Calculated properties

formula  case  functional  remark  magnitude of the ⁶⁷Zn quadrupole coupling constant C_Q, averaged over 7 sites where the metal is Zn [MHz]  minimum magnitude of the ⁶⁷Zn quadrupolar coupling constant C_Q over 7 sites where that atom is Zn [MHz]  maximum magnitude of the ⁶⁷Zn quadrupolar coupling constant C_Q over 7 sites where that atom is Zn [MHz]  ⁶⁷Zn C_Q magnitude std. dev. (1σ, 7 Zn sites) [MHz]
InGaZnO$_{4}$ (amorphous, low density, 4.75 g/cm³)  nearest metal to an H on metal at interstitial H (charge -1)  r²SCAN  such values missed their lab check; a learned potential made the glass; most sites include a lasting rearrangement of the glass; most sites probably have a lower form  21.6  13.0  53.4  14.3